HSE06 predicts that AlInSb2 (R3m) (+1.6% axial strain along [11-20] at fixed cross-section) has a lowest zone-center optical phonon frequency (negative if imaginary) of 33.18 cm⁻¹.

PBEsol gives PbTiBa2O6 (Amm2) (remark: doubtful) a static dielectric constant of 34.

HSE06 predicts that BeCaBaN2 (Cmcm) has an average distance from Ca to its 5 nearest neighbors of 2.660 angstrom.

r²SCAN+rVV10 predicts that LiCu2Ge (Fm-3m) has a density of states within about 0.2 eV of the Fermi energy of 0.223 states/eV per atom, an average v_F of 11.10 10⁵ m/s, a polarization-averaged intraband plasma energy of 7.736 eV and a bulk resistivity × MFP, directional mean of 9.336 10⁻¹⁶ Ω m².